Calculated properties

N-site H at an a+c mixed threading dislocation (TMD) in GaN (space group P6_3mc, no. 186) (Burgers vector b = 1/3⟨11-23⟩, ξ ∥ [0001], glide plane (1-100), most stable core structure found, defect spacing of 10.4 Å along the dislocation line) was studied in HSE06 on r²SCAN geometries (remark: not checked against measurements), where its most stable charge state (at the core, Fermi level at mid-gap) equals 2 e, its most stable charge state (in the bulk, Fermi level at mid-gap) equals 2 e, its transition level above the bulk valence band (+2/0, at the core) equals 1.83 eV, its transition level above the bulk valence band (0/-2, at the core) equals 2.55 eV and its transition level above the bulk valence band (+2/0, in the bulk) equals 2.28 eV. An O atom (bonded to C; O-C 1.13 Å) of intact adsorbed Mo(CO)6 on Mo(110) with half a monolayer of O adsorbed at three-fold hollows in a (2×1) pattern (at a coverage of 0.89/nm²) was studied in r²SCAN on r²SCAN+rVV10 geometries (remark: at best metastable, as a reacted form is lower), where its Bader charge of O (ground state) equals -1.11 e, its Bader charge of O (with the core hole, counting its charge) equals -0.72 e and its adsorbate's gain of Bader electrons with the core hole (which overstates the charge transfer) equals 0.81. HF2⁻-induced rupture of the Si–C bond of SiF3-CH(SiH3)2 (a molecular model of SiC or SiCO) in aqueous media (3 extra explicit H2O, [etchant] = 1 M, associative pathway) was studied in r²SCAN-D4/SMD//B3LYP-D4 (remark: this method missed its lab check), where its Gibbs energy of the product complex relative to the separated reactants (25 °C) equals -120.2 kJ/mol. A nearest-neighbor V(O)–La(Hf) pair in baddeleyite-type HfO2 (charge -2, spin 1/2, on the O site with 3 Hf at a mean 2.08 Å, about C1 symmetry, nucleus: Hf with 7 O at 2.10 to 2.24 Å, 3.27 Å from the atom with the most spin) was studied in HSE06 (remark: hardly checked against measurements for such a metal; the orbital term is left out, and may be large; the isotropic part lacks core polarization), where its isotropic ¹⁷⁷Hf hyperfine coupling a equals -13.1 MHz and its axial ¹⁷⁷Hf hyperfine coupling b (A∥ = a + 2b) equals 4.49 MHz. Within harmonic transition-state theory on r²SCAN+rVV10//rev-vdW-DF2, the elementary step Al(acac)(N(CH3)2)2* → Al(N(CH3)2)2* + acac* over Al3Sc(111) with mixed Al/Sc termination (acac: acetylacetonate) (remark: the same calculation in rev-vdW-DF2 missed its lab check on barriers; DFT didn't follow the whole path) is found to have a log10 of the forward rate constant in s⁻¹ (200 °C) of 2.8, a log10 of the forward rate constant in s⁻¹ (300 °C) of 4.6, a log10 of the forward rate constant in s⁻¹ (400 °C) of 5.9, a log10 of the backward rate constant in s⁻¹ (300 °C, per site at unit coverages) of 4.0 and a log10 of the reaction probability per collision from the gas (300 °C) of 0.0. Ti-doped tetragonal ZrO2 (P42/nmc) with 6.25% of the cation sites substituted (epitaxially strained to the (111) plane of the polar phase at +1% biaxial strain, in its own lowest-energy orientation, single Zr30Ti2O64 SQS) was studied in r²SCAN+rVV10, where its density equals 5.940 g/cm³ and its effective polar phonon frequency equals 212 cm-1. Within HSE06//r²SCAN+rVV10, the removal of one surface atom as SiH4(g) on originally adsorbate-free Si(100) with buckled dimer rows in p(2×2) order, with 5.1 H nm⁻² added by adsorption (1.18 nm^2 surface supercell) (remark: not checked against measurements; an upper bound) is found to have a removal energy (at the easiest site found, with any ligands taken from the surface) of 5.86 eV. the gas-phase dissociative electron attachment e⁻ + TiCp(OH) → TiCp + OH⁻ was studied in CCSD(T)//ωB97X-D3(BJ) (remark: not checked against measurements; a ground state's spin is unsure), where its thermochemical threshold energy at 0 K equals 3.84 eV. Within rev-vdW-DF2, the bond scission of adsorbed CH3CCH that gives CH3CC* and H* on iridium (111) is found to have a C-H distance in the transition state (breaking bond) of 1.43 Å, a magnitude of the transition state's imaginary frequency (rigid slab) of 794 cm-1, a net Bader charge on the adsorbate in the transition state of -0.22 e and a zero-point correction to the forward barrier of -0.16 eV. Within LDA on PBEsol geometries, randomly placed Al atoms on Hf sites in HfAl (space group Cmcm) (6.2 per 100 lattice sites, or 12% of the Hf sites) is found to have a density of states at the Fermi level of 0.56 states/(eV atom). Within r²SCAN+rVV10, the etch step (*GeH)(*Si)2SiH + HF(g) → (*GeH)(*Si)SiHF + *SiH (HF breaking the Si-Si back bond) on hydrogen-passivated Si0.5Ge0.5(100)-2×1 surface with a single H bonded to every dimer atom (Si site with initial bond lengths Si–H 1.49 Å, Si–Si 2.35 and 2.36 Å, Si–Ge 2.46 Å, cleavage of the 2.36 Å bond, 1.22 nm² surface cell) (remark: not checked against measurements; one random arrangement of the alloy) is found to have an adsorption energy before reaction (negative if bound) of -0.24 eV and a reaction energy (from the separated reactants to the product) of -0.61 eV. MoO2Cl adspecies on the Si termination of tetragonal MoSi2(112) was studied in detailed balance with unit sticking on rev-vdW-DF2 (remark: this method missed its lab check on binding energies; the surface itself rearranges), where its log10 of the desorption rate constant in s⁻¹ (200 °C) equals -31.4, its log10 of the desorption rate constant in s⁻¹ (300 °C) equals -22.7 and its log10 of the desorption rate constant in s⁻¹ (400 °C) equals -16.6. Within PBEsol, wurtzite ZnO with Mg on 50% of the cation sites ((0001) film at +1% biaxial strain, one quasi-random Zn24Mg24O48 cell, uniform polarization reversal through the layered hexagonal structure) (remark: not checked against measurements) is found to have a switching barrier of 119.2 meV per formula unit and an energy of the reversed state relative to the start, with the dopants left in place of 0.0 meV per formula unit. COH_ads → CO_ads + H_ads on silicon-terminated tetragonal WSi2(112) was studied in rev-vdW-DF2 (remark: this method missed its lab check), where its activation barrier from the adsorbed reactant equals 0.72 eV. Within ωB97M-V//ωB97X-D3(BJ), gaseous P(SH)2 (name: bis(sulfanyl)phosphorus) is found to have a change in the cation's energy on relaxing from the neutral's geometry of -0.22 eV and a change in the anion's energy on relaxing from the neutral's geometry of -0.83 eV. Within HSE06 ΔSCF on r²SCAN geometries, an O atom (of a hydroxyl; neighbours In at 2.19 Å (which has 6 O), In at 2.20 Å (6 O); H at 0.983 Å; 0.98 Å from the defect) at interstitial H (charge +1; as a hydroxyl; nearest metals In at 2.4 Å, In at 2.8 Å, In at 2.8 Å, In at 2.9 Å and Ga at 3.0 Å) in amorphous InGaZnO_x (In/Ga/Zn molar ratio 4/1/1) (remark: a learned potential made the glass; without the cell's charged background, about 0.2 eV higher per unit of positive charge) is found to have a core-level O 1s binding-energy shift (relative to its element's mean in the defect-free film) of 0.95 eV. polar o-HfO2 with 6.25% of the cations replaced by Ti ((001) film with εxx = εyy = -2% in the film plane, one Hf30Ti2O64 SQS supercell, homogeneous reversal, former spacer layers carrying the polarization afterwards and former polar layers acting as spacers) was studied in r²SCAN+rVV10, where its volume per cation site (at the transition state) equals 31.94 Å³ and its calculated band gap (at the transition state) equals 3.50 eV. Within RPBE//r²SCAN+rVV10, tetrakis(dimethylamido)molybdenum adsorbed on bare TiSi2(001) in the C54 phase (simulation cell cross-section 1.57 nm²) (remark: not checked against measurements; the slab has a lower form) is found to have a molecular adsorption energy (negative if bound) of -0.92 eV. Within r²SCAN+rVV10, 4L-WS2 (AbA CaC AcA CbC) (registry given bottom first, anions in caps) is found to have a lattice constant (fixed at the lone layer's) of 3.173 Å. Within ωB97M-V/SMD//B3LYP-D4 with 12 explicit outer waters, the aqueous [SnCl3]⁻ ion (trigonal-pyramidal geometry, singlet state) is found to have a total intrinsic atomic orbital charge on the outer waters of -0.24 e. the CCHCH2CH(O)CHC + O → CCHCH(O)CH2CC + OH reaction with all species adsorbed on W(110) was studied in rev-vdW-DF2, where its C-H distance in the transition state (breaking bond) equals 1.50 Å, its H-O distance in the transition state (forming bond) equals 1.22 Å, its magnitude of the transition state's imaginary frequency (rigid slab) equals 1405 cm-1, its net Bader charge on the adsorbate in the transition state equals -3.53 e and its zero-point correction to the forward barrier equals -0.12 eV. Within transition-state theory on optB88-vdW//r²SCAN+rVV10 (no better than guessing on published processes), the initial uptake of bis(ethylcyclopentadienyl)ruthenium after the inhibitor aniline (100 Pa; a layer with a one-molecule gap in each cell wherever it stays) on bare Ru(0001) versus amorphous Si3N4 with 4.3 NH2 and 4.3 NH per nm² (precursor at 10 Pa) (remark: r2SCAN+rVV10 missed its lab check on sticking probabilities; first steps on ideal surfaces, not a film's selectivity; one patch of a glass that a learned potential made; the slab has a lower form; this approach missed its lab check on selectivity; uptake on Ru(0001) may be too high; uptake on Si3N4 is rough) is found to have a log10 of the uptake rate on Ru(0001) over that on Si3N4 (150 °C) of 20.4, a log10 of the uptake rate on Ru(0001) over that on Si3N4 (250 °C) of 17.5 and a log10 of the uptake rate on Ru(0001) over that on Si3N4 (350 °C) of 15.5. Within a collision-limit estimate on CCSD(T)//PBE0-D3(BJ), the gas-phase reaction NiI → Ni + I (remark: not checked against measurements; spin-orbit coupling is treated only roughly; a ground state's spin is unsure) is found to have a log10 of an upper bound on the high-pressure rate constant in s⁻¹ (200 °C) of -14.0, a log10 of an upper bound on the high-pressure rate constant in s⁻¹ (300 °C) of -9.0 and a log10 of an upper bound on the high-pressure rate constant in s⁻¹ (400 °C) of -5.4. Within LC-ωPBE-D3(BJ)/SMD//B3LYP-D4 with no outer waters, [NbO(OH)3(H2O)2](aq) + H2O2(aq) = [NbO(O2)(OH)(H2O)3](aq) + H2O (ligand, in any protonation state: peroxide) (remark: not checked against measurements, and ωB97M-V/SMD's mean absolute error on binding constants is 8.1 log units) is found to have a log10 of the equilibrium constant at 25 °C of 2.5. Within r²SCAN+SOC, NiBi3 (space group Pnma, no. 62) (after r2SCAN structural relaxation, unit cell with b < a < c) (remark: without dispersion, so weakly bound layers or chains may lie too far apart) is found to have a ballistic conductance per area (across the (001) plane) of 0.166 ×10¹⁵ S/m², a ballistic conductance per area (across the (100) plane) of 0.150 ×10¹⁵ S/m², a ballistic conductance per area (across the (010) plane) of 0.390 ×10¹⁵ S/m², a ballistic conductance per area (across the (110) plane) of 0.362 ×10¹⁵ S/m², a ballistic conductance per area (across the (101) plane) of 0.160 ×10¹⁵ S/m² and a ballistic conductance per area (across the (011) plane) of 0.373 ×10¹⁵ S/m². one He atom on free-standing monolayer 1H-MoS2 with two neighbouring S vacancies in the upper face (in its physisorption well on the upper side) was studied in HSE06-D3(BJ) on r²SCAN+rVV10 geometries, where its calculated gap between the filled and empty levels at Γ (in a periodic sheet of 79 atoms) equals 1.47 eV. Co(P) in MoP (space group P-6m2, no. 187) was studied in r2SCAN, where its Bader charge of Co equals -0.12 e, its magnetic moment of Co equals 1.88 μB, its relaxation volume equals 1.5 Å³, its shortest Co-Mo distance equals 2.51 Å and its shortest Co-P distance equals 3.11 Å. B on Si's site next to interstitial H in Si2N2O (space group Cmc21) (charge 0, C1 symmetry, atom: the defect's H, with 1 O as neighbours) was studied in r2SCAN, where its distance H···N (to the nearest acceptor that the O-H faces) equals 2.48 Å, its distance O···N (to the nearest acceptor that the O-H faces) equals 2.78 Å and its angle O-H···N (to the nearest acceptor that the O-H faces) equals 98 degrees. the second transition state in the aqueous cleavage of the Si-N bond of Si(OH)3-NHBH2 (a cluster model of SiBN) by acid hydrolysis with H3O⁺ (3 further explicit waters, etchant at 1 mol/L, associative path; at this point: Si-N breaks and 2 H transfers) was studied in B3LYP-D4/C-PCM, where its Si-N distance (bond to the leaving group) equals 2.068 Å and its magnitude of the imaginary frequency equals 590 cm-1. A Ga atom (neighbours O at 1.82, 1.88 and 1.89 Å; H at 1.63 Å; nearest metal Zn at 3.16 Å; 1.63 Å from the defect) at an O vacancy holding one H (charge +1; as H on metal; the missing O was bonded to 2 Ga and 1 Zn; nearest metals Ga at 1.7 Å, Zn at 1.8 Å, Ga at 2.8 Å, Zn at 3.4 Å and Ga at 3.7 Å) in InGaZnO4 (amorphous, low density, 5.24 g/cm³) was studied in LAK ΔSCF on r²SCAN geometries (remark: not checked against measurements; a learned potential made the glass; the structure isn't a minimum in HSE06; includes a lasting rearrangement of the glass; without the cell's charged background, about 0.2 eV higher per unit of positive charge), where its core-level Ga 2p binding-energy shift (relative to its element's mean in the defect-free film) equals 0.18 eV. Within rev-vdW-DF2, cyclo[C(CH2CH3)(SiCl3)CHCHCHCH] adsorbed on RuSi(110) (CsCl structure) with mixed Ru/Si termination is found to have a shortest bond from adsorbate C to surface Ru of 2.27 Å, a longest C-C bond length within the adsorbate of 1.54 Å, a C-Si bond length within the adsorbate of 1.96 Å and a Si-Cl bond length within the adsorbate of 2.06 Å. Au(In) in c-In2O3 (charge 0, on the In site with 6 O at 2.13 to 2.23 Å, atom: In with 6 O at 2.05 to 2.25 Å, 3.9 Å from the defect) was studied in r2SCAN, where its Bader charge of In (ground state) equals 1.93 e and its change in the Bader charge of In (from the perfect crystal) equals 0.00 e.